Compound, Case, Method, Remark, Result
the reaction AlHF* → AlH* + F* on Al-terminated γ-TiAl(110), -, harmonic transition-state theory on rev-vdW-DF2, this method missed its lab check on barriers, "log10 k_fwd (s⁻¹) at 200 °C 8.1; log10 k_fwd (s⁻¹) at 300 °C 9.0; log10 k_fwd (s⁻¹) at 400 °C 9.6; log₁₀(k_−1/s⁻¹), reverse step, per site with θ = 1 for each reacting adsorbate, T = 300 °C 11.0"
silicon, "complex of a substitutional Te impurity and a Cl interstitial defect (Te(Si)–Cl(i)), charge +1", r²SCAN, such values missed their lab check; one k-point can split like atoms by about 0.3 eV; the frozen core may make Si's shifts 10 to 20% too large, "initial-state Si 2p core-level shift (CLS) in binding energy vs. pristine bulk, mean over 3 atoms 4.1 Å from the defect centre 0.39 eV; initial-state Si 2p core-level shift (CLS) in binding energy vs. pristine bulk, mean over 2 atoms 4.2 Å from the defect centre 0.23 eV; initial-state Si 2p core-level shift (CLS) in binding energy vs. pristine bulk, mean over 2 atoms 4.4 Å from the defect centre 0.33 eV; Si 2p initial-state CLS (binding-energy scale, perfect-crystal reference) of one atom at a distance of 4.5 Å from the defect centre 0.33 eV; Si 2p initial-state CLS (binding-energy scale, perfect-crystal reference) of one atom at a distance of 4.6 Å from the defect centre 0.33 eV"